First-principles data

Compound	System	Functional	Remark	Initial-state ΔBE(In 1s) vs. the In mean in the defect-free film [eV]	In 1s BE shift (initial state only, same atom, defective minus pristine) [eV]
underdense amorphous InGaZnO4 of density 5.24 g/cm³	In atom (bonded to 5 O; 3.60 Å from the defect) at an O vacancy (charge +2; the missing O was bonded to 2 In, 1 Ga and 1 Zn; nearest metals Zn at 1.9 Å, Ga at 2.0 Å, In at 2.3 Å, In at 3.1 Å and In at 3.6 Å)	DFT-r2SCAN	not checked against measurements; a learned potential made the glass; includes a lasting rearrangement of the glass; without the cell's charged background, about 0.2 eV higher per unit of positive charge; with the core hole its sign may differ	-0.11	0.49
amorphous oxide of In and Ga in the atomic ratio 3:1	In atom (bonded to 6 O; 2.88 Å from the defect) at interstitial H (charge +1; as a hydroxyl; nearest metals In at 2.4 Å, Ga at 2.7 Å, In at 2.7 Å, In at 2.8 Å and In at 2.9 Å)	DFT-r2SCAN	not checked against measurements; a learned potential made the glass; without the cell's charged background, about 0.2 eV higher per unit of positive charge; with the core hole its sign may differ	0.21	0.05
amorphous In-Ga-Zn oxide (In:Ga:Zn = 2:1:1)	In atom (bonded to 6 O; 3.62 Å from the defect) at an O vacancy holding one H (charge -1; as H on metal; the missing O was bonded to 2 In and 2 Zn; nearest metals Zn at 1.5 Å, In at 2.1 Å, In at 2.2 Å, Zn at 2.4 Å and In at 3.4 Å)	DFT-r2SCAN	not checked against measurements; a learned potential made the glass; it may ionize in a larger cell; metals trap two of the electrons, and in HSE06 such forms are almost never as stable as charge +1; without the cell's charged background, about 0.2 eV higher per unit of positive charge; with the core hole its sign may differ	0.09	-0.04
amorphous In-Ga-Zn oxide (In:Ga:Zn = 4:1:1)	In atom (bonded to 5 O; to 4 O without the defect; 3.73 Å from the defect) at an O vacancy holding one H (charge +1; as H on metal; the missing O was bonded to 4 In; nearest metals In at 2.0 Å, In at 2.1 Å, In at 2.2 Å, In at 2.8 Å and In at 3.7 Å)	DFT-r2SCAN	not checked against measurements; a learned potential made the glass; without the cell's charged background, about 0.2 eV higher per unit of positive charge; with the core hole its sign may differ	-0.11	-0.07
amorphous form of In2O3	In atom (bonded to 5 O; 2.99 Å from the defect) at interstitial H (charge -1; as a hydroxyl; nearest metals In at 2.3 Å, In at 2.6 Å, In at 2.7 Å, In at 2.8 Å and In at 3.0 Å)	DFT-r2SCAN	not checked against measurements; a learned potential made the glass; it may ionize in a larger cell; metals trap two of the electrons, and in HSE06 such forms are almost never as stable as charge +1; includes a lasting rearrangement of the glass; without the cell's charged background, about 0.2 eV higher per unit of positive charge; with the core hole its sign may differ	-0.48	-0.55
amorphous In-Ga-Zn oxide (In:Ga:Zn = 2:2:1)	In atom (bonded to 5 O; 3.17 Å from the defect) at interstitial H (charge -1; as H on metal; nearest metals In at 1.7 Å, In at 3.1 Å, In at 3.2 Å, Ga at 3.4 Å and Ga at 3.5 Å)	DFT-r2SCAN	not checked against measurements; a learned potential made the glass; usually not the lowest form at this charge; includes a lasting rearrangement of the glass; without the cell's charged background, about 0.2 eV higher per unit of positive charge; with the core hole its sign may differ	0.68	0.27
amorphous oxide of In and Zn in the atomic ratio 2:1	In atom (bonded to 5 O; to 6 O without the defect; 2.17 Å from the defect) at an O vacancy (charge +2; the missing O was bonded to 3 In; nearest metals In at 2.2 Å, In at 2.2 Å, In at 2.8 Å, In at 3.3 Å and In at 3.6 Å)	DFT-r2SCAN	not checked against measurements; a learned potential made the glass; includes a lasting rearrangement of the glass; without the cell's charged background, about 0.2 eV higher per unit of positive charge; with the core hole its sign may differ	0.73	0.35
amorphous In-Ga-Zn oxide (In:Ga:Zn = 1:2:1)	In atom (bonded to 6 O; 2.66 Å from the defect) at an O vacancy holding two H (charge +2; as one H on metal and a hydroxyl; the missing O was bonded to 2 In, 1 Ga and 1 Zn; nearest metals Zn at 2.0 Å, Ga at 2.1 Å, In at 2.5 Å, In at 2.9 Å and Ga at 3.2 Å)	DFT-r2SCAN	not checked against measurements; a learned potential made the glass; without the cell's charged background, about 0.2 eV higher per unit of positive charge; with the core hole its sign may differ	-0.23	0.72
amorphous In-Zn oxide (In:Zn = 1:2)	In atom (bonded to 5 O; 3.27 Å from the defect) at an O vacancy holding one H (charge -1; as H on metal; the missing O was bonded to 4 In; nearest metals In at 1.9 Å, In at 2.2 Å, In at 2.3 Å, In at 2.7 Å and Zn at 2.9 Å)	DFT-r2SCAN	not checked against measurements; a learned potential made the glass; it may ionize in a larger cell; metals trap two of the electrons, and in HSE06 such forms are almost never as stable as charge +1; without the cell's charged background, about 0.2 eV higher per unit of positive charge; with the core hole its sign may differ	0.28	0.02
amorphous In-Ga-Zn oxide (In:Ga:Zn = 5:1:3)	In atom (bonded to 6 O; 2.80 Å from the defect) at interstitial H (charge -1; as a hydroxyl; nearest metals Zn at 2.7 Å, In at 2.8 Å, In at 2.8 Å, In at 2.8 Å and Zn at 2.9 Å)	DFT-r2SCAN	not checked against measurements; a learned potential made the glass; it may ionize in a larger cell; metals trap two of the electrons, and in HSE06 such forms are almost never as stable as charge +1; includes a lasting rearrangement of the glass; without the cell's charged background, about 0.2 eV higher per unit of positive charge; with the core hole its sign may differ	-0.10	0.13
amorphous oxide of In and Zn in the atomic ratio 5:1	In atom (neighbours O at 2.12, 2.15, 2.20, 2.21 and 2.30 Å; nearest metal In at 3.16 Å; 3.34 Å from the defect) at an O vacancy (charge +2; the missing O was bonded to 3 In; nearest metals In at 2.0 Å, In at 2.3 Å, In at 2.7 Å, In at 3.2 Å and In at 3.3 Å)	DFT-r2SCAN	not checked against measurements; a learned potential made the glass; without the cell's charged background, about 0.2 eV higher per unit of positive charge; with the core hole its sign may differ	0.62	0.60
amorphous In-Zn oxide (In:Zn = 1:1)	In atom (neighbours O at 2.07, 2.10, 2.13, 2.18 and 2.29 Å; nearest metal In at 3.13 Å; 2.34 Å from the defect) at an O vacancy (charge +2; the missing O was bonded to 4 In; nearest metals In at 1.8 Å, In at 2.3 Å, In at 2.7 Å, In at 2.7 Å and In at 3.4 Å)	DFT-r2SCAN	not checked against measurements; a learned potential made the glass; the structure isn't a minimum in HSE06; includes a lasting rearrangement of the glass; without the cell's charged background, about 0.2 eV higher per unit of positive charge; with the core hole its sign may differ	-0.07	-0.55